Calculated properties

## PtNiGe2 (Pmn21)
DFT (PBE) results
V/N: 15.4 A^3/atom

## TaMo3As4 (P-6m2), +1% axial strain in the [0001] direction
MS2 results
N(E) within ~0.2 eV of EF: 0.361 states/eV per atom

## Ga3P2As (Cc), (001)-plane biaxial strain: -2%
HSE06@PBE results
calculated energy gap: 1.95 eV

## Mn3Co3Pt2 (P4mm), +2.4% axial strain in the [110] direction
DFT-LDA results
remark: not the ground state
N(E) within ~0.2 eV of EF: 1.352 states/eV per atom
spin polarization near the Fermi level: -28.30 %
maximum spin magnetic moment on a single atom: 3.282 Bohr magnetons